Calculated properties

1. BaCaTi2O6 in Amm2: r²SCAN directionally averaged hole effective mass (harmonic mean) 1.309 m_e
2. α-CdP$_{2}$, at 4 GPa: r²SCAN directionally averaged hole effective mass (harmonic mean) 0.540 m_e
3. Bi$_{2}$MgO$_{4}$ in C2/m, at 4.5 GPa: r²SCAN directionally averaged hole effective mass (harmonic mean) 0.874 m_e
4. orthorhombic GeSe, +1.5% uniaxial strain along [010]: r²SCAN+rVV10 (remark: doubtful) directionally averaged hole effective mass (harmonic mean) 0.390 m_e
5. F$_{8}$GaNb in Cmmm: rev-vdW-DF2 (remark: doubtful) directionally averaged hole effective mass (harmonic mean) 4.259 m_e
6. K$_{2}$Rb$_{2}$SiSnZn$_{2}$ in Amm2: HLE16 directionally averaged hole effective mass (harmonic mean) 1.647 m_e
7. CHN5O3 in Cc: mTASK (remark: doubtful) directionally averaged hole effective mass (harmonic mean) 5.231 m_e
8. AlF$_{6}$La in Fm$\bar{3}$m, +1% uniaxial strain along [110]: EV93 (remark: doubtful) directionally averaged hole effective mass (harmonic mean) 5.818 m_e